Crystal & Space group & System & Theory & Average hole effective mass (HSE06) [mₑ] & experimental value \\
\hline
CdBeTe2 & P3m1 & - & HSE06 with spin-orbit coupling where it matters, averaged at 300 K, over all directions & 0.34 & - \\
SrMg$_2$As$_2$ & P6$_3$/mmc & - & HSE06 with spin-orbit coupling where it matters, averaged at 300 K, over all directions & 0.41 & - \\
Sr$_2$Al$_4$PoTe$_7$ & C2 & carriers: holes & HSE06 with spin-orbit coupling where it matters, averaged at 300 K, over all directions & 0.54 & - \\
Zn2Be2Se3S & C2 & - & HSE06 with spin-orbit coupling where it matters, averaged at 300 K, over all directions & 0.57 & - \\
Ca2BiBr & I41/amd & carriers: holes & HSE06 with spin-orbit coupling where it matters, averaged at 300 K, over all directions & 0.61 & - \\
AgAlTe2 & I-42d & - & HSE06 with spin-orbit coupling where it matters, averaged at 300 K, over all directions & 0.51 & - \\
Tl$_4$In$_3$AlS$_8$ & Cc & carriers: holes & HSE06 with spin-orbit coupling where it matters, averaged at 300 K, over all directions & 0.49 & - \\
CuBeAl2GeAs3S2 & C222 & carriers: holes & HSE06 with spin-orbit coupling where it matters, averaged at 300 K, over all directions & 0.67 & - \\
chalcopyrite CuBSe$_2$ & - & - & HSE06 with spin-orbit coupling where it matters, averaged at 300 K, over all directions & 0.53 & - \\
Tl$_3$In$_3$SiS$_8$ & Cc & carriers: holes & HSE06 with spin-orbit coupling where it matters, averaged at 300 K, over all directions & 1.08 & - \\
MgCd$_7$Te$_8$ & F$\bar{4}$3m & - & HSE06 with spin-orbit coupling where it matters, averaged at 300 K & 0.56 & - \\
CH3NH3TlGe2Cl6 & P1 & carriers: holes & HSE06 with spin-orbit coupling where it matters, averaged at 300 K, over all directions & 0.55 & - \\
In$_5$Al$_3$Te$_{12}$ & P1 & carriers: holes & HSE06 with spin-orbit coupling where it matters, averaged at 300 K, over all directions & 0.52 & - \\
diamond cubic Si & Fd-3m & - & HSE06 with spin-orbit coupling where it matters, averaged at 300 K & 0.37 & hole mass 0.49 m_e (300 K) \\
MgZn$_2$Be$_2$Te$_5$ & C2 & carriers: holes & HSE06 with spin-orbit coupling where it matters, averaged at 300 K, over all directions & 0.51 & - \\
ZnAl2P2S & P3m1 & - & HSE06 with spin-orbit coupling where it matters, averaged at 300 K & 1.10 & - \\
Mg$_9$Sb$_2$AsN$_3$ & Cmmm & carriers: holes & HSE06 with spin-orbit coupling where it matters, averaged at 300 K, over all directions & 0.37 & - \\
CaMgSbBr & P6$_3$mc & - & HSE06 with spin-orbit coupling where it matters, averaged at 300 K, over all directions & 0.42 & - \\
Ca2Mg3ZnAs2P2 & Pm & carriers: holes & HSE06 with spin-orbit coupling where it matters, averaged at 300 K, over all directions & 0.58 & - \\
AgBeAlTe$_3$ & Cc & carriers: holes & HSE06 with spin-orbit coupling where it matters, averaged at 300 K, over all directions & 0.50 & - \\
MgBe$_3$Te$_4$ & I$\bar{4}$2m & - & HSE06 with spin-orbit coupling where it matters, averaged at 300 K, over all directions & 0.53 & - \\
SrPbS$_2$ & R$\bar{3}$m & - & HSE06 with spin-orbit coupling where it matters, averaged at 300 K, over all directions & 0.41 & - \\
BaAl$_2$Te$_4$ & I422 & - & HSE06 with spin-orbit coupling where it matters, averaged at 300 K, over all directions & 0.65 & - \\
Mg$_2$Al$_2$GeTe$_3$ & P2$_1$ & carriers: holes & HSE06 with spin-orbit coupling where it matters, averaged at 300 K, over all directions & 0.55 & - \\